Crystal & System & Method & Remark & Result \\
\hline
low-density non-crystalline InGaZnO4 (mass density 5.24 g/cm³) & O atom (bonded to 1 In and 2 Ga; 2.89 Å from the defect) at an O vacancy holding two H (charge 0; as two H on metals; the missing O was bonded to 1 In, 1 Ga and 1 Zn; nearest metals Ga at 1.7 Å, Zn at 1.8 Å, In at 2.7 Å, Zn at 2.8 Å and In at 3.5 Å) & r²SCAN & such values missed their lab check; a learned potential made the glass & quadrupole coupling C_Q of ¹⁷O 5.16 MHz; field-gradient asymmetry η 0.60 \\
aqueous cleavage of the Si-O bond of SiF3-OSO2OH (a cluster model of SiO2 in sulfuric acid) by water & 3 further explicit waters, in pure water, associative path & ωB97M-V/C-PCM//B3LYP-D4 & this method missed its lab check & Gibbs energy of the reactant complex relative to the separated reactants (25 °C) -39.1 kJ/mol; Gibbs energy of the first transition state relative to the separated reactants (Si-O forms, 25 °C) -24.5 kJ/mol; Gibbs energy of the first intermediate relative to the separated reactants (adduct, 25 °C) -27.6 kJ/mol; Gibbs energy of the second transition state relative to the separated reactants (H transfer, 25 °C) -13.4 kJ/mol; Gibbs energy of the second intermediate relative to the separated reactants (adduct, 25 °C) -54.6 kJ/mol; Gibbs energy of the third transition state relative to the separated reactants (Si-O breaks, 25 °C) -36.2 kJ/mol \\